Simulation summary

With DFT-r2SCAN, we obtain for interstitial F in 4H-SiC in P63mc (in its lowest form at each charge) (remark: not checked against measurements) an ε(+1/-1) − Ev of 0.51 eV, a pressure coefficient of the (+1/-1) transition level relative to the valence band maximum of -4 meV/GPa and a ∂(E_CBM − ε(+1/-1))/∂P of 6 meV/GPa.

Calculations on H atom loss from gaseous RuHCl₃ to form RuCl₃ with ωB97M-V//ωB97X-D3(BJ) (remark: not checked against measurements; a ground state's spin is unsure) yield an energy required to break the bond at T = 0 K of 2.33 eV.

With rev-vdW-DF2 on r2SCAN+rVV10 geometries, we obtain for the reaction Si-C + HF → Si-F + H-C of one molecule with one Si-C bond in hydrogenated amorphous silicon carbonitride (SiCN:H) with 39% H (modelled as Si36N22C28H54) (at one 1.89 Å bond picked as typical, with the attacked Si bonded to 3 N and 1 C, and the leaving C to 2 H and 2 Si at angles of 107°, 110° and 115° to the bond) (remark: barely checked against measurements; the glass is a bond-switching model; probably about 0.2 eV too low, to judge by coupled cluster on molecules) a relative TS energy ΔETS (w.r.t. the gas-phase reactant and guest-free glass) of 1.68 eV and a reaction barrier measured from the molecule's most stable state beside the bond of 2.04 eV.

With HSE06 on r2SCAN+rVV10 geometries, we obtain for Si in place of Hf at the head-to-tail 90° domain wall on (011) in polar orthorhombic (Pca21) Hf0.5Zr0.5O2 (a twin that exchanges b and c, by the operation (a,c,b), cations ordered in planes that alternate along a, charge 0, defect at (0, 0, 0) of the non-polar parent's cell, one defect per 75 Å² of wall, wall moving with oxygen staying in its cation tetrahedron) (remark: not checked against measurements) an energy barrier for moving the defect-free domain wall over the same wall area of 0.041 eV.